Simulation summary

When the reaction HfH(NH2)Cl2* → HfHCl2* + NH2* on Hf/N-terminated HfN(100) is calculated with r2SCAN+rVV10//rev-vdW-DF2 (remark: the same calculation in rev-vdW-DF2 missed its lab check), the activation barrier from the adsorbed reactant is 1.62 eV.

We ran rev-vdW-DF2 on the elementary step Al(C2H5)I2* → AlI2* + C2H5* over Al/Cu-terminated CuAl2(101) (θ phase) (remark: this method missed its lab check) and found that its activation barrier from the adsorbed reactant is 0.64 eV and its energy of the transition state relative to the gas-phase reactant is -1.20 eV.

When the reaction Mo((CH3)3CN)2(N(CH3)2)2* → Mo((CH3)3CN)2(CH3NCH2)(N(CH3)2)* + H* on Mo(321) precovered with 5.4 Si per nm² (1.67 nm² cell) is calculated with optB88-vdW//rev-vdW-DF2 (remark: the same calculation in rev-vdW-DF2 missed its lab check on clean surfaces' barriers), the activation barrier from the adsorbed reactant is 0.62 eV and the energy of the transition state relative to the gas-phase reactant is -2.31 eV.

When the reaction C2H4* → CH2CH* + H* on Ir(100) is calculated with optB88-vdW//rev-vdW-DF2 (remark: the same calculation in rev-vdW-DF2 missed its lab check), the activation barrier from the adsorbed reactant is 0.45 eV and the energy of the transition state relative to the gas-phase reactant is -1.17 eV.

When the reaction Ni(iPr-dad)* → Ni(CH3CH(CH3)NCHCHNC(CH3)CH3)* + H* on Al-terminated Ni2Al3(10-11) (iPr-dad: 1,4-diisopropyl-1,4-diazabutadiene) is calculated with RPBE//rev-vdW-DF2, the activation barrier from the adsorbed reactant is 0.93 eV.

We ran r2SCAN+rVV10//rev-vdW-DF2 on ZrCl4* dissociation to ZrCl3* + Cl* on the (110) face of Al-terminated D0₂₃ (ZrAl3-type) ZrAl3 (remark: the same calculation in rev-vdW-DF2 missed its lab check) and found that its activation barrier from the adsorbed reactant is 1.13 eV and its energy of the transition state relative to the gas-phase reactant is -1.47 eV.

We ran RPBE//rev-vdW-DF2 on the surface reaction WO2F2_ad → WO2F_ad + F_ad on Si-terminated WSi2(112) (tetragonal phase) in the presence of 4.8 coadsorbed O per nm² (lateral cell area: 1.24 nm²) (remark: the surface itself rearranges; the barrier may be too high, as the path starts above the reactants' lowest state; the saddle has no imaginary mode on a rigid slab) and found that its activation barrier from the adsorbed reactant is 0.55 eV and its reverse activation barrier from the separately adsorbed products is 0.96 eV.

When the reaction SiH4* → SiH3* + H* on Si-terminated C54-TiSi2(111) precovered with 3.9 (Cp) per nm² (lateral cell area: 1.82 nm²) is calculated with optB88-vdW//rev-vdW-DF2 (remark: the same calculation in rev-vdW-DF2 missed its lab check on clean surfaces' barriers; the layer has a lower arrangement that the search missed; the saddle has no imaginary mode on a rigid slab; the barrier may be too low, as DFT didn't follow the whole path), the activation barrier from the adsorbed reactant is 0.96 eV and the energy of the transition state relative to the gas-phase reactant is 0.61 eV.

We ran rev-vdW-DF2 on the reaction PtO(CH2CHCH2)* → Pt(CH2CHCH2)* + O* on Pt(111) (remark: this method missed its lab check) and found that its activation barrier from the adsorbed reactant is 0.02 eV.

When chlorine transfer to the surface (SiCl4* → SiCl3* + Cl*) on Si-terminated CoSi2(111) with an initial Si adatom density of 16.1 nm⁻² (lateral cell area: 1.12 nm²) is calculated with rev-vdW-DF2 (remark: this method missed its lab check on clean surfaces' barriers), the activation barrier from the adsorbed reactant is 0.74 eV and the energy of the transition state relative to the gas-phase reactant is 0.37 eV.

When the reaction SiH4* → SiH3* + H* on Si-terminated Mo3Si(110) precovered with 6.7 I per nm² (1.35 nm² cell) is calculated with optB88-vdW//rev-vdW-DF2 (remark: the same calculation in rev-vdW-DF2 missed its lab check on clean surfaces' barriers; an adsorbed state may be short-lived; the layer rearranges into a higher form than its reference, and a lower one may exist), the activation barrier from the adsorbed reactant is 1.05 eV.

When HCO(ads) → CO(ads) + H(ads) on Si-terminated Mo5Si3(110) is calculated with r2SCAN+rVV10//rev-vdW-DF2 (remark: the same calculation in rev-vdW-DF2 missed its lab check), the activation barrier from the adsorbed reactant is 0.76 eV.

We ran RPBE//rev-vdW-DF2 on CH3CNCH3* → CH3NCCH2* + H* on Al/Cu-terminated η2-CuAl(001) (axes b < c < a) and found that its activation barrier from the adsorbed reactant is 1.30 eV.

We ran RPBE//rev-vdW-DF2 on *CH3CH(CH3)OH → *CH3CH(CH3)O + *H on CH2CHCH2*-precovered Rh(111), 3.0 CH2CHCH2* nm⁻² (lateral cell area: 1.01 nm²) (remark: the reactant is unbound in this method, so this means little) and found that its activation barrier from the adsorbed reactant is 1.18 eV.

When *RuOF4 → *RuOF3 + *F on Ru(0001) predosed with silicon to 11.8 atoms nm⁻² (lateral cell area: 1.02 nm²) is calculated with optB88-vdW//rev-vdW-DF2 (remark: the same calculation in rev-vdW-DF2 missed its lab check on clean surfaces' barriers; the surface itself rearranges; an adsorbed state may be short-lived; it may split as it lands; the layer has a lower arrangement that the search missed; further bonds break past the saddle), the activation barrier from the adsorbed reactant is 0.06 eV.

When splitting of Ru(C2H5)Cl(CO)3* into RuCl(CO)3* + C2H5* on the mixed aluminum/ruthenium-terminated RuAl(110) surface is calculated with r2SCAN+rVV10//rev-vdW-DF2 (remark: the same calculation in rev-vdW-DF2 missed its lab check; a ligand is bound by another atom than usual; the slab's lower magnetic state isn't used), the activation barrier from the adsorbed reactant is 1.74 eV.

When the reaction CHCCHCC* → CCCHCC* + H* on Al/Co-terminated CoAl(110) precovered with 4.4 O per nm² (0.91 nm² cell) is calculated with optB88-vdW//rev-vdW-DF2 (remark: the same calculation in rev-vdW-DF2 missed its lab check on clean surfaces' barriers; the layer rearranges into a lower form than its reference; counts from the reactant's rearranged layer), the activation barrier from the adsorbed reactant is 0.68 eV and the reverse activation barrier from the separately adsorbed products is 1.00 eV.

We ran optB88-vdW//rev-vdW-DF2 on the reaction Al(Me-amd)* → Al* + Me-amd* on Al-terminated NiAl(100) (Me-amd: N,N'-dimethylacetamidinate) (remark: the same calculation in rev-vdW-DF2 missed its lab check) and found that its activation barrier from the adsorbed reactant is 0.64 eV.

We ran RPBE//rev-vdW-DF2 on the reaction Si3H8* → SiH3SiH2SiH2* + H* on Si-terminated tetragonal MoSi2(112) precovered with 3.6 (Cp) per nm² (lateral cell area: 1.65 nm²) (remark: the layer rearranges into a higher form than its reference, and a lower one may exist; the search may have missed a lower arrangement of the layer; the reactant is unbound in this method, so this means little) and found that its activation barrier from the adsorbed reactant is 1.74 eV.

When the reaction Sc(Me-amd)Cp2* → Sc(CH3NC(CH3)NCH2)Cp2* + H* on Al/Sc-terminated Al3Sc(111) precovered with 6.9 CH3 per nm² (2.03 nm² cell, Me-amd: N,N'-dimethylacetamidinate) is calculated with RPBE//rev-vdW-DF2 (remark: the reactant is unbound in this method, so this means little), the activation barrier from the adsorbed reactant is 2.19 eV.